With r2SCAN meta-GGA, we obtain for Sn8Au3Pd2 (P2/m) an E_f of -0.20 eV atom⁻¹. Calculations on C14H14N4O2 (P-1) with r2SCAN+rVV10 yield an E_f of -0.14 eV atom⁻¹. With r2SCAN+rVV10, we obtain for C13H14Cl2CoN2 (Imm2) an E_f of -0.18 eV atom⁻¹. Calculations on Sr2CuSn3 (Fmmm) with r2SCAN meta-GGA yield an E_f of -0.56 eV atom⁻¹. Calculations on LuPbLiSe3 (C2/m) with r2SCAN meta-GGA yield an E_f of -1.45 eV atom⁻¹. With r2SCAN meta-GGA, we obtain for Ga4Ni3Y (P4/mmm) an E_f of -0.46 eV atom⁻¹. With r2SCAN meta-GGA, we obtain for Ir2Ga (C2/m) an E_f of -0.25 eV atom⁻¹. With r2SCAN+rVV10, we obtain for Cs2K2BeAs2 (R-3m) an E_f of -0.54 eV atom⁻¹. Calculations on In3IrMg3Ge2 (P-62m) with r2SCAN meta-GGA yield an E_f of -0.22 eV atom⁻¹. Calculations on Rh3CrAs4 (Pm) with r2SCAN meta-GGA yield an E_f of -0.46 eV atom⁻¹. With r2SCAN+U, we obtain for MgCuNa2F6 (P2_1/c) an E_f of -2.92 eV atom⁻¹. With r2SCAN meta-GGA, we obtain for CaLaPd4Si4 (P4/mmm) an E_f of -0.88 eV atom⁻¹.